Q: What does r2SCAN give for Sr₂Pt₄CuP₃ [P4̄m2, tetragonal]?
A: The Sr-4d N(EF) per eV per Sr atom is 0.29, the Pt-5d N(EF) per eV per Pt atom is 0.38, the Cu-3d N(EF) per eV per Cu atom is 0.13 and the P-3p N(EF) per eV per P atom is 0.39.